| compound | case | theory | remark | result |
|---|---|---|---|---|
| polar Pca2₁ phase of HfO2 with 12.5 cat.% Al and 12.5 cat.% Ta | fully relaxed, one Hf24Al4Ta4O64 special quasirandom structure (SQS), single-domain, x_1 along the long axis and x_3 along P, with P referenced to fluorite | r2SCAN+rVV10 | not checked against measurements; uncertain, as one strain is very soft | piezoelectric strain constant d33 -7.3 pm/V; piezoelectric strain constant d31 -22.1 pm/V; piezoelectric strain constant d32 0.1 pm/V; piezoelectric strain constant d15 -16.0 pm/V; piezoelectric strain constant d24 -1.4 pm/V |
| wurtzite Al0.83Sc0.17N with 8.33% Ga on the cation sublattice | no applied stress, one SQS realization with cell contents Al36Sc8Ga4N48, uniformly poled (one domain) | LDA | the same calculation in r2SCAN+rVV10 missed its lab check | piezoelectric strain constant d33 11.5 pm/V; piezoelectric strain constant d31 -4.5 pm/V; piezoelectric strain constant d15 -3.2 pm/V; piezoelectric strain coefficient d33,f of a laterally clamped film, along c 7.31 pm/V |
| wurtzite Ga0.75Sc0.25N with 4.17% B on the cation sublattice | no applied stress, one SQS realization with cell contents Ga34Sc12B2N48, uniformly poled (one domain) | r²SCAN | the same calculation in r2SCAN+rVV10 missed its lab check | piezoelectric strain constant d33 7.8 pm/V; piezoelectric strain constant d31 -3.1 pm/V; piezoelectric strain constant d15 -2.5 pm/V; piezoelectric strain coefficient d33,f of a laterally clamped film, along c 5.04 pm/V |
| polar Pca2₁ phase of Hf0.5Zr0.5O2 with 6.25 cat.% Gd and 6.25 cat.% Ta | fully relaxed, one Hf14Zr14Gd2Ta2O64 special quasirandom structure (SQS), single-domain, x_1 along the long axis and x_3 along P, with P referenced to fluorite | GGA-PBEsol | not checked against measurements | piezoelectric strain constant d33 -2.5 pm/V; piezoelectric strain constant d31 -2.8 pm/V; piezoelectric strain constant d32 -2.3 pm/V; piezoelectric strain constant d15 -2.8 pm/V; piezoelectric strain constant d24 9.2 pm/V; piezoelectric strain coefficient d33,f of a laterally clamped film, along c -4.17 pm/V |
| wurtzite AlN with Gd on 33.3% of the cation sites | stress-free, one quasi-random Al32Gd16N48 cell, single domain | GGA-PBEsol | the same calculation in r2SCAN+rVV10 missed its lab check | piezoelectric strain constant d33 17.0 pm/V; piezoelectric strain constant d31 -7.7 pm/V; piezoelectric strain constant d15 -6.9 pm/V; piezoelectric strain coefficient d33,f of a laterally clamped film, along c 8.79 pm/V |
| polar orthorhombic (Pca21) ZrO2 with Fe on 6.25% of the cation sites and compensating vacancies on 1.56% of the O sites | fully relaxed, one Zr30Fe2O63 special quasirandom structure (SQS), single-domain, x_1 along the long axis and x_3 along P, with P referenced to fluorite | r²SCAN | not checked against measurements | piezoelectric strain constant d33 -1.0 pm/V; piezoelectric strain constant d31 -4.1 pm/V; piezoelectric strain constant d32 -3.3 pm/V; piezoelectric strain constant d15 -3.9 pm/V; piezoelectric strain constant d24 11.3 pm/V; piezoelectric strain coefficient d33,f of a laterally clamped film, along c -3.13 pm/V |
| wurtzite AlN with Sc on 37.5% of the cation sites | stress-free, one quasi-random Al30Sc18N48 cell, single domain | r2SCAN+rVV10 | - | piezoelectric strain constant d33 28.3 pm/V; piezoelectric strain constant d31 -10.2 pm/V; piezoelectric strain constant d15 -2.3 pm/V; piezoelectric strain coefficient d33,f of a laterally clamped film, along c 13.59 pm/V |
| wurtzite ZnO with 16.7% Sr on the cation sublattice | no applied stress, one SQS realization with cell contents Zn40Sr8O48, uniformly poled (one domain) | r²SCAN | the same calculation in r2SCAN+rVV10 missed its lab check | piezoelectric strain constant d33 18.2 pm/V; piezoelectric strain constant d31 -8.7 pm/V; piezoelectric strain constant d15 -15.2 pm/V; piezoelectric strain coefficient d33,f of a laterally clamped film, along c 7.95 pm/V |
| wurtzite AlN with 33.3% Y on the cation sublattice | no applied stress, one SQS realization with cell contents Al32Y16N48, uniformly poled (one domain) | r2SCAN+rVV10 | this method missed its lab check | piezoelectric strain constant d33 17.3 pm/V; piezoelectric strain constant d31 -7.5 pm/V; piezoelectric strain constant d15 -5.7 pm/V; piezoelectric strain coefficient d33,f of a laterally clamped film, along c 9.25 pm/V |
| wurtzite-type GaN with calcium substituted on 4.17% and niobium on 2.08% of the cation sites | no applied stress, one SQS realization with cell contents Ga45Ca2NbN48, uniformly poled (one domain) | HSE06 | the same calculation in r2SCAN+rVV10 missed its lab check | piezoelectric strain constant d33 3.3 pm/V; piezoelectric strain constant d31 -1.6 pm/V; piezoelectric strain constant d15 -3.1 pm/V; piezoelectric strain coefficient d33,f of a laterally clamped film, along c 2.36 pm/V |
| polar Pca2₁ phase of HfO2 with 6.25 cat.% Y and 6.25 cat.% Nb | fully relaxed, one Hf28Y2Nb2O64 special quasirandom structure (SQS), single-domain, x_1 along the long axis and x_3 along P, with P referenced to fluorite | r2SCAN+rVV10 | not checked against measurements | piezoelectric strain constant d33 -2.2 pm/V; piezoelectric strain constant d31 -3.0 pm/V; piezoelectric strain constant d32 -1.9 pm/V; piezoelectric strain constant d15 -2.5 pm/V; piezoelectric strain constant d24 7.3 pm/V; piezoelectric strain coefficient d33,f of a laterally clamped film, along c -3.73 pm/V |
| charge-compensated La/Si co-doped polar orthorhombic Hf0.5Zr0.5O2 (Pca2_1) with La on 12.5% and Si on 6.25% of cation sites and vacancies on 3.12% of O sites | fully relaxed, one Hf13Zr13La4Si2O62 special quasirandom structure (SQS), single-domain, x_1 along the long axis and x_3 along P, with P referenced to fluorite | GGA-PBEsol | not checked against measurements; functionals disagree widely | piezoelectric strain constant d33 2.7 pm/V; piezoelectric strain coefficient d33,f of a laterally clamped film, along c 0.37 pm/V |
| wurtzite-type GaN with calcium substituted on 8.33% and silicon on 8.33% of the cation sites | no applied stress, one SQS realization with cell contents Ga40Ca4Si4N48, uniformly poled (one domain) | HSE06 | the same calculation in r2SCAN+rVV10 missed its lab check | piezoelectric strain constant d33 3.2 pm/V; piezoelectric strain constant d31 -1.6 pm/V; piezoelectric strain constant d15 -3.6 pm/V; piezoelectric strain coefficient d33,f of a laterally clamped film, along c 2.23 pm/V |
| wurtzite Al0.67Sc0.33N with 16.7% Ga on the cation sublattice | no applied stress, one SQS realization with cell contents Al24Sc16Ga8N48, uniformly poled (one domain) | r²SCAN | the same calculation in r2SCAN+rVV10 missed its lab check | piezoelectric strain constant d33 17.8 pm/V; piezoelectric strain constant d31 -6.5 pm/V; piezoelectric strain constant d15 -2.5 pm/V; piezoelectric strain coefficient d33,f of a laterally clamped film, along c 10.12 pm/V |
| wurtzite GaN with 4.17% Nd on the cation sublattice | no applied stress, one SQS realization with cell contents Ga46Nd2N48, uniformly poled (one domain) | LDA | the same calculation in r2SCAN+rVV10 missed its lab check | piezoelectric strain constant d33 3.4 pm/V; piezoelectric strain constant d31 -1.8 pm/V; piezoelectric strain constant d15 -4.0 pm/V; piezoelectric strain coefficient d33,f of a laterally clamped film, along c 2.39 pm/V |
| Pca2₁ Hf0.5Zr0.5O2 with 6.25% Gd on cation sites and 3.12% F on anion sites | fully relaxed, one Hf15Zr15Gd2O62F2 special quasirandom structure (SQS), single-domain, x_1 along the long axis and x_3 along P, with P referenced to fluorite | r²SCAN | not checked against measurements | piezoelectric strain constant d33 -1.9 pm/V; piezoelectric strain constant d31 -3.6 pm/V; piezoelectric strain constant d32 -2.3 pm/V; piezoelectric strain constant d15 -3.6 pm/V; piezoelectric strain constant d24 7.8 pm/V; piezoelectric strain coefficient d33,f of a laterally clamped film, along c -3.63 pm/V |
| wurtzite-type ZnO with lithium substituted on 8.33% and scandium on 8.33% of the cation sites | no applied stress, one SQS realization with cell contents Zn40Li4Sc4O48, uniformly poled (one domain) | HSE06 | the same calculation in r2SCAN+rVV10 missed its lab check | piezoelectric strain constant d33 14.4 pm/V; piezoelectric strain constant d31 -6.2 pm/V; piezoelectric strain constant d15 -9.0 pm/V; piezoelectric strain coefficient d33,f of a laterally clamped film, along c 7.33 pm/V |
| w-AlN:(Si,C) with Si substituting 4.17% of cations and C substituting 4.17% of anions | no applied stress, one SQS realization with cell contents Al46Si2C2N46, uniformly poled (one domain) | r2SCAN+rVV10 | this method missed its lab check | piezoelectric strain constant d33 5.1 pm/V; piezoelectric strain constant d31 -2.1 pm/V; piezoelectric strain constant d15 -2.5 pm/V; piezoelectric strain coefficient d33,f of a laterally clamped film, along c 3.94 pm/V |
| polar Pca2₁ phase of ZrO2 with 3.12 cat.% Mg and 6.25 cat.% Ta | fully relaxed, one Zr29Ta2MgO64 special quasirandom structure (SQS), single-domain, x_1 along the long axis and x_3 along P, with P referenced to fluorite | LDA | not checked against measurements | piezoelectric strain constant d33 -3.5 pm/V; piezoelectric strain constant d31 -1.2 pm/V; piezoelectric strain constant d32 -2.8 pm/V; piezoelectric strain constant d15 -2.2 pm/V; piezoelectric strain constant d24 9.1 pm/V; piezoelectric strain coefficient d33,f of a laterally clamped film, along c -4.82 pm/V |
| wurtzite AlN with As on 4.17% of the anion sites | stress-free, Al48N46As2 cell, single domain | r2SCAN+rVV10 | this method missed its lab check | piezoelectric strain constant d33 4.8 pm/V; piezoelectric strain constant d31 -1.9 pm/V; piezoelectric strain constant d15 -2.6 pm/V; piezoelectric strain coefficient d33,f of a laterally clamped film, along c 3.78 pm/V |
| polar orthorhombic (Pca21) Hf0.5Zr0.5O2 with Mn on 9.38% of the cation sites and compensating vacancies on 4.69% of the O sites | fully relaxed, one Zr15Hf14Mn3O61 special quasirandom structure (SQS), single-domain, x_1 along the long axis and x_3 along P, with P referenced to fluorite | r²SCAN | not checked against measurements | piezoelectric strain constant d33 -1.7 pm/V; piezoelectric strain constant d31 0.4 pm/V; piezoelectric strain constant d32 -2.8 pm/V; piezoelectric strain constant d15 1.2 pm/V; piezoelectric strain constant d24 12.2 pm/V; piezoelectric strain coefficient d33,f of a laterally clamped film, along c -2.54 pm/V |
| orthorhombic Pca2_1 ZrO2:Sc (6.25% of cation sites) with compensating vacancies on 1.56% and additional uncompensated vacancies on 3.12% of the O sites | fully relaxed, one Zr30Sc2O61 special quasirandom structure (SQS), single-domain, x_1 along the long axis and x_3 along P, with P referenced to fluorite | r²SCAN | not checked against measurements | piezoelectric strain constant d33 -3.1 pm/V; piezoelectric strain constant d31 -2.5 pm/V; piezoelectric strain constant d32 -2.6 pm/V; piezoelectric strain constant d15 -2.9 pm/V; piezoelectric strain constant d24 9.0 pm/V; piezoelectric strain coefficient d33,f of a laterally clamped film, along c -4.64 pm/V |
| polar o-ZrO2 with 6.25% of the cations replaced by Sn | fully relaxed, one Zr30Sn2O64 special quasirandom structure (SQS), single-domain, x_1 along the long axis and x_3 along P, with P referenced to fluorite | r²SCAN | not checked against measurements | piezoelectric strain constant d33 -3.1 pm/V; piezoelectric strain constant d31 -8.5 pm/V; piezoelectric strain constant d32 -2.8 pm/V; piezoelectric strain constant d15 -6.1 pm/V; piezoelectric strain constant d24 7.0 pm/V; piezoelectric strain coefficient d33,f of a laterally clamped film, along c -5.58 pm/V |
| polar orthorhombic (Pca21) ZrO2 with Sc on 6.25% of the cation sites and compensating vacancies on 1.56% of the O sites | fully relaxed, one Zr30Sc2O63 special quasirandom structure (SQS), single-domain, x_1 along the long axis and x_3 along P, with P referenced to fluorite | GGA-PBEsol | not checked against measurements | piezoelectric strain constant d33 -2.1 pm/V; piezoelectric strain constant d31 -1.7 pm/V; piezoelectric strain constant d32 -3.1 pm/V; piezoelectric strain constant d15 -2.7 pm/V; piezoelectric strain constant d24 10.0 pm/V; piezoelectric strain coefficient d33,f of a laterally clamped film, along c -3.69 pm/V |